TiSi2O6 (amorphous), one Ne atom, at one cell's bottleneck, in a ring of 2 Ti, 4 Si and 6 O atoms, centred 1.91 Å from the nearest atom of the undisturbed glass, closest contact Ne to O 2.45 Å; r2SCAN on r2SCAN+rVV10 geometries (remark: not checked against measurements; a learned potential made the glass); barrier to permeation (highest point of the easiest path through the glass, relative to the free gas) 0.45 eV
As2Se3 (amorphous), one CO2 molecule, bottleneck geometry for a single cell: centre to nearest atom of the empty glass 1.46 Å, shortest guest–glass separation C···Se 2.87 Å; r2SCAN on r2SCAN+rVV10 geometries (remark: not checked against measurements; a learned potential made the glass; a lower path may be missing; the top is approximate, as no saddle converged); barrier to permeation (highest point of the easiest path through the glass, relative to the free gas) 1.28 eV; barrier to diffusion (highest point of the easiest path through the glass, relative to the lowest site) 1.23 eV
GeSe2 (amorphous), one He atom, bottleneck geometry for a single cell: centre to nearest atom of the empty glass 2.58 Å, shortest guest–glass separation He···Se 2.72 Å; rev-vdW-DF2 on r2SCAN+rVV10 geometries (remark: not checked against measurements; a learned potential made the glass); barrier to permeation (highest point of the easiest path through the glass, relative to the free gas) 0.31 eV; barrier to diffusion (highest point of the easiest path through the glass, relative to the lowest site) 0.36 eV
Ga2O3 (amorphous), one Ne atom, at one cell's bottleneck, in a ring of 5 Ga and 5 O atoms, centred 1.52 Å from the nearest atom of the undisturbed glass, closest contact Ne to O 2.22 Å; rev-vdW-DF2 on r2SCAN+rVV10 geometries (remark: not checked against measurements; a learned potential made the glass; bonds of the glass change); barrier to permeation (highest point of the easiest path through the glass, relative to the free gas) 2.69 eV; barrier to diffusion (highest point of the easiest path through the glass, relative to the lowest site) 2.66 eV
InGaZnO4 (amorphous), one N2 molecule, bottleneck geometry for a single cell: centre to nearest atom of the empty glass 0.66 Å, shortest guest–glass separation N···Zn 2.24 Å; r2SCAN+rVV10 (remark: not checked against measurements; a learned potential made the glass; bonds of the glass change; one of the path's saddles is unconfirmed, so the barrier may be too low; a lower path may be missing); barrier to permeation (highest point of the easiest path through the glass, relative to the free gas) 3.57 eV; barrier to diffusion (highest point of the easiest path through the glass, relative to the lowest site) 2.45 eV; zero-point correction to the barrier to permeation 0.05 eV
Sc2O3 (amorphous), one N2 molecule, at one cell's bottleneck, in a ring of 4 Sc and 4 O atoms, centred 1.6 Å from the nearest atom of the undisturbed glass, closest contact N to O 2.10 Å; r2SCAN+rVV10 (remark: not checked against measurements; a learned potential made the glass; bonds of the glass change; for the intact gas, which may also react with the glass; a lower path may be missing); barrier to permeation (highest point of the easiest path through the glass, relative to the free gas) 5.45 eV; barrier to diffusion (highest point of the easiest path through the glass, relative to the lowest site) 3.33 eV; zero-point correction to the barrier to permeation 0.08 eV